Computed values

[PBE0-D3(BJ)] gaseous Pt(PF3)3: r(Pt-P) between the central atom and the ligand = 2.208 angstrom, intrinsic atomic orbital partial charge on the central platinum = -0.03 e, QTAIM charge on the central Pt = -0.33 e
[ωB97X-D3(BJ)] gaseous Pt(PMe3), name: (trimethylphosphine)platinum: platinum–phosphorus distance = 2.103 angstrom
[ωB97X-D3(BJ)] gaseous Pt(PF3)4⁺, doublet, cation of: tetrakis(trifluorophosphine)platinum: center–ligand internuclear distance R(Pt–P) = 2.278 angstrom, smallest P–Pt–P valence angle = 95 deg, ∠(P–Pt–P)_max = 143 deg